First-principles data

diamond cubic Si (Fd-3m), interstitial C next to interstitial H, charge +1, Cs symmetry, local vibrational mode: the 2nd highest of 7, a bend or wag of H across its bond to C by RPBE at r2SCAN's lattice → harmonic vibrational frequency (64-site supercell, single k-point) 1040 cm-1
hydroxylated α-cristobalite SiO₂(101) (single silanols, 4.9 OH/nm²), band of the Si-H stretch of SiH2 bonded to two O (2 modes per cell) at the reacting site after the step O-SiH3* + H2O → O-SiH2(OH)* + H2 (earlier: SiH3(NiPr2) binds at O-H and loses NiPr2 as HNiPr2), simulation cell of 1.6 nm² by rev-vdW-DF2 (remark: such values missed their lab check in r2SCAN+rVV10; the product may have lower forms) → mean harmonic wavenumber weighted by IR intensity 2193 cm-1